Calculated properties

- bare Co(0001) versus amorphous SiO2 with 4.1 OH per nm², initial uptake of MoCl5 after the inhibitor 3-hexyne (100 Pa; a layer with a one-molecule gap in each cell wherever it stays), precursor at 10 Pa: transition-state theory on rev-vdW-DF2//r²SCAN+rVV10 (no better than guessing on published processes) (remark: this method missed its lab check on sticking probabilities; first steps on ideal surfaces, not a film's selectivity; one patch of a glass that a learned potential made; the slab has a lower form; this approach missed its lab check on selectivity; uptake on Co(0001) may be too high; uptake on SiO2 may be too low) log10[uptake rate on Co(0001) / uptake rate on SiO2] at 250 °C 2.0
- WO2Cl2* + Si* -> WO2Cl* + SiCl* on W (110): optB88-vdW//rev-vdW-DF2 (remark: the same calculation in rev-vdW-DF2 missed its lab check; a pose with a barely broken bond is lower) barrier height from the separately adsorbed reactants 0.56 eV